a-InGaZnO (In:Ga:Zn = 4:1:1), O atom (of a hydroxyl; neighbours Zn at 1.92 Å (which has 5 O), In at 2.26 Å (5 O); H at 0.974 Å; 0.97 Å from the defect) at interstitial H (charge -1; as a hydroxyl; nearest metals Zn at 2.5 Å, In at 2.8 Å, In at 2.8 Å, Ga at 3.0 Å and Ga at 3.1 Å)
functional: LAK ΔSCF on r2SCAN geometries
remark: a learned potential made the glass; it may ionize in a larger cell; metals trap two of the electrons, and in HSE06 such forms are almost never as stable as charge +1; without the cell's charged background, about 0.2 eV higher per unit of positive charge
O 1s core-level binding energy shift relative to the O average in the defect-free film: 0.59 eV

bare C54-TiSi2(001), O atom (bonded to H and C, and to Ti of the surface) of intact adsorbed iPrOH, coverage 0.64 per nm²
functional: RPBE ΔSCF on r2SCAN+rVV10 geometries
remark: not checked against measurements; the thin slab distorts; the surface is metastable, as it has a lower form
core-level O 1s binding-energy shift (relative to O bonded to H and C in gaseous iPrOH, after adding the adsorbate-free surface's work function): -0.80 eV

Ga-Zn-O in the amorphous phase (Ga:Zn at. ratio 1:2), O atom (neighbours Ga at 1.84 Å (which has 4 O), Ga at 1.84 Å (4 O), Zn at 1.96 Å (4 O)), pristine, quenched model 1
functional: HSE06 ΔSCF on r2SCAN geometries
remark: not checked against measurements; a learned potential made the glass
O 1s core-level binding energy shift relative to the O average in the defect-free film: 0.21 eV

a-InGaZnO4 obtained at a quenching rate of 3 K ps⁻¹, O atom (neighbours Zn at 1.87 Å (which has 4 O), Ga at 1.90 Å (5 O), In at 2.12 Å (6 O)), pristine, quenched model 3
functional: r2SCAN ΔSCF
remark: not checked against measurements; a learned potential made the glass
O 1s core-level binding energy shift relative to the O average in the defect-free film: -0.63 eV